Simulation summary

- C₁₄H₁₀O₂N₂Cl₂ (space group P1̄): r2SCAN+rVV10 shifted to the HSE06 gap refractive index at 589 nm in a direction 52° from the a axis 1.56, refractive index at 589 nm in a direction 38° from the a axis 2.01, refractive index at 589 nm at 37° to the c axis 2.03
- RbCaInTe₃ (space group Cmcm): r2SCAN+rVV10 formation enthalpy -1.2 eV atom⁻¹
- Mg₃Ga₄Al₇ (space group C2/m): DFT-r2SCAN R(450 nm) 80 %, R(550 nm) 74 %, R(633 nm) 70 %, R(650 nm) 71 %
- CsNa₂TcO₄ (space group I4̄2m): DFT-r2SCAN me* (∥ ab) 2.3 m₀, electron effective mass me* along the c direction 4.9 m₀
- Sr₉In₄N (space group I4/m): DFT-r2SCAN mean atomic volume 36 Å³ per atom
- C₁₂H₁₆B₂CaO₆ (space group P1̄): r2SCAN+rVV10 shifted to the HSE06 gap photon energy at which the direct absorption coefficient reaches 1 μm⁻¹ 5.19 eV, calculated absorption threshold measured from the band-gap energy 0.04 eV, photon energy at which the direct absorption coefficient reaches 10 μm⁻¹ 5.50 eV, 589 nm absorption coefficient due to k-conserving transitions 0.00 per μm, maximum theoretical PV efficiency for a 0.5-micrometer-thick absorber (direct absorption only) 0.0 %
- Cs₆HgCl₈ (space group R3̄): r2SCAN+rVV10 first-neighbor distance r(Hg–Cl) 2.72 Å, first-neighbor distance r(Cs–Cl) 3.39 Å
- CH₆MnN₁₀ (space group P2₁/c): r2SCAN+rVV10 single-crystal elastic constant C46 3.2 GPa
- Nb₂VW₈ (space group C2/m): DFT-r2SCAN mean atomic volume 16 Å³ per atom
- Nb₂InB (space group P6₃/mmc): DFT-r2SCAN ε′(633 nm) 8.2, imaginary permittivity ε″ at 633 nm 17
- Nb₂W₃B₂ (space group C2/m): DFT-r2SCAN average interband contribution to Im(ε) in the 800–2500 nm range 45
- bismuth oxyfluoride (space group Pnma): r2SCAN+rVV10 Pugh's ductility index (B/G) 2.29, longitudinal wave speed cL 3.64 km s⁻¹, vt 1.91 km s⁻¹, vm 2.14 km s⁻¹, characteristic Debye temperature Θ 262 K, κ_min 0.71 W/m-K